Computed values

- aqueous [MoO(NH2OH)(OH)3], square pyramidal, doublet, ligand bound by 1 O on N, protonated at amine N; ligand, in any protonation state: hydroxylamine: B3LYP-D4/C-PCM with 12 explicit outer waters mean bond length from Mo to the ligand's O on N 2.020 Å, mean bond length from Mo to oxo 1.692 Å, mean bond length from Mo to hydroxide 1.976 Å, number of hydrogen bonds donated to the outer waters 5, number of hydrogen bonds accepted from the outer waters 5